1. K2V3O8 [P4bm]: r2SCAN lowest optical phonon frequency at Γ 44 cm^-1
2. ZnMnTi2O6 [R3]: r2SCAN+U lowest optical phonon frequency at Γ 140 cm^-1
3. Gd3AlS6 [Cmc21]: r2SCAN lowest optical phonon frequency at Γ 68 cm^-1
4. MgVO3 [P-1]: r2SCAN+U lowest optical phonon frequency at Γ 209 cm^-1
5. NaCa3MgFeSi4O14 [P1]: r2SCAN+U lowest optical phonon frequency at Γ 64 cm^-1
6. Ca2LaRuO6 [Pc]: r2SCAN lowest optical phonon frequency at Γ 86 cm^-1
7. Ni2Mo3O8 [P63mc]: r2SCAN+U lowest optical phonon frequency at Γ 55 cm^-1
8. α-MnMoO4 [C2/m]: r2SCAN+U+rVV10 lowest optical phonon frequency at Γ -23 cm^-1